Within HSE06 hybrid DFT, scandium on a lattice site (Sc$_{\mathrm{Si}}$) in Si-I (charge 0, spin 1/2, about Cs symmetry, nucleus: Si with 4 Si at 2.35 to 2.36 Å, 7.17 Å from the atom with the most spin, mean of 2 alike) (remark: sensitive to the k-mesh; the isotropic part lacks core polarization) is found to have a ²⁹Si HFC A$_{xx}$ (principal value of smallest magnitude) of -2.22 MHz, a median-magnitude eigenvalue of A(²⁹Si) of -2.43 MHz and a ²⁹Si principal hyperfine coupling constant of largest magnitude of -5.88 MHz.

Carbon replacing silicon neighboring oxygen replacing nitrogen (C$_{\mathrm{Si}}$–O$_{\mathrm{N}}$) in β-Si$_3$N$_4$ (charge -2, spin 1/2, on the N site with 3 Si at a mean 1.74 Å, about C1 symmetry, nucleus: Si with 4 N at 1.72 to 1.77 Å, 3.04 Å from the atom with the most spin) was studied in HSE06 hybrid DFT (remark: the isotropic part lacks core polarization), where its ²⁹Si HFC A$_{xx}$ (principal value of smallest magnitude) equals -15.0 MHz, its median-magnitude eigenvalue of A(²⁹Si) equals -15.4 MHz and its ²⁹Si principal hyperfine coupling constant of largest magnitude equals -23.1 MHz.

Within HSE06 hybrid DFT, P on Si's site next to a vacancy of C in 4H-SiC [P63mc] (4H polytype, charge 0, spin 1/2, on the quasi-cubic site of C and the quasi-cubic site of Si, about Cs symmetry, nucleus: Si with 3 C at 1.89 to 1.98 Å, 3.01 Å from the atom with the most spin, mean of 2 alike) (remark: the isotropic part lacks core polarization) is found to have a ²⁹Si HFC A$_{xx}$ (principal value of smallest magnitude) of -33.7 MHz, a median-magnitude eigenvalue of A(²⁹Si) of -38.9 MHz and a ²⁹Si principal hyperfine coupling constant of largest magnitude of -60.1 MHz.

Within HSE06 hybrid DFT, P on Si's site next to interstitial H in zinc-blende SiGe [F-43m] (an ordered alloy, charge +1, spin 1/2, about C3v symmetry, nucleus: Si with 4 Ge at 2.39 to 2.40 Å, 5.79 Å from the atom with the most spin, mean of 3 alike) (remark: this charge is never the stable one; the isotropic part lacks core polarization) is found to have a ²⁹Si HFC A$_{xx}$ (principal value of smallest magnitude) of -20.5 MHz, a median-magnitude eigenvalue of A(²⁹Si) of -21.0 MHz and a ²⁹Si principal hyperfine coupling constant of largest magnitude of -27.4 MHz.